Calculated properties

Q: What does r2SCAN+rVV10 give for C13H11N3O7 in P21?
A: The cell volume per atom is 9.5 Å³/atom.

Q: What does r2SCAN+U+rVV10 give for Cs$_4$MnGe$_3$Br$_{12}$ in Im$\bar{3}$m, no. 229?
A: The cell volume per atom is 32.7 Å³/atom.